DFT results

## Fe$_2$IrZn [Cmmm, No. 65], Ir$_{\mathrm{Zn}}^{0}$ center, 32-atom cell
DFT-PBEsol results
average displacement of first-nearest-neighbor atoms away from the defect site: -0.003 Å
maximum change in position of a host atom: 0.020 Å

## CuBiMo2O8 [P1], neutral Bi-on-Mo antisite (5-fold site), 36-atom cell
DFT-r2SCAN results
average displacement of first-nearest-neighbor atoms away from the defect site: 0.347 Å
maximum change in position of a host atom: 1.006 Å

## Ca$_2$PtPdSn$_4$ [Amm2, No. 38], V$_{\mathrm{Pt}}^{0}$ center, 32-atom cell
DFT-r2SCAN results
average displacement of first-nearest-neighbor atoms away from the defect site: -0.054 Å
maximum change in position of a host atom: 0.113 Å

## V$_5$MnSi$_2$ [P$\bar{4}$m2, No. 115], neutral vanadium-on-Mn antisite defect, 32-atom cell
DFT-r2SCAN results
average displacement of first-nearest-neighbor atoms away from the defect site: 0.012 Å
maximum change in position of a host atom: 0.040 Å

## La2PdZn [P21/m], neutral Pd vacancy, 32-atom cell
DFT-r2SCAN results
average displacement of first-nearest-neighbor atoms away from the defect site: 0.024 Å
maximum change in position of a host atom: 0.130 Å

## Pt$_5$Zn$_3$ [Cmmm, No. 65], V$_{\mathrm{Zn}}^{0}$ center (next to 10 Pt and 2 Zn), 32-atom cell
DFT-r2SCAN results
average displacement of first-nearest-neighbor atoms away from the defect site: -0.028 Å
maximum change in position of a host atom: 0.111 Å

## HfZrTi$_2$Si$_8$ [Pm, No. 6], V$_{\mathrm{Si}}^{0}$ center (site 6 of 8), 24-atom cell
DFT-r2SCAN results
average displacement of first-nearest-neighbor atoms away from the defect site: -0.046 Å
maximum change in position of a host atom: 0.273 Å

## WMo$_3$Se$_2$Te$_6$ [Cm, No. 8], W$_{\mathrm{Mo}}^{0}$ center (site 2 of 3), 24-atom cell
r2SCAN+rVV10 results
average displacement of first-nearest-neighbor atoms away from the defect site: -0.002 Å
maximum change in position of a host atom: 0.009 Å